{"formula": "(111)-oriented polar orthorhombic HfO2 (space group Pca2_1) between short-circuited (0001)-oriented ruthenium electrodes", "case": "6 cation planes thick, hcp Ru strained to fit the film, abrupt single-domain model, polarization counted from cubic fluorite, polarized from bottom to top, with one O vacancy just under cation plane 2 from the bottom (by its place in the cubic fluorite), on a site that is threefold in the bulk, one per 45 Å², neutral cell, planes counted from the interface that the polarization points away from", "xc": "r²SCAN+rVV10", "remark": "not checked against measurements; the defect may be spread over several sites", "change in band position relative to the Fermi level in cation plane 1 on introducing the defect [eV]": -0.12, "change in band position relative to the Fermi level in cation plane 2 on introducing the defect [eV]": -0.10, "change in band position relative to the Fermi level in cation plane 3 on introducing the defect [eV]": -0.14, "change in band position relative to the Fermi level in cation plane 4 on introducing the defect [eV]": -0.07, "change in band position relative to the Fermi level in cation plane 5 on introducing the defect [eV]": -0.03, "change in band position relative to the Fermi level in cation plane 6 on introducing the defect [eV]": 0.00}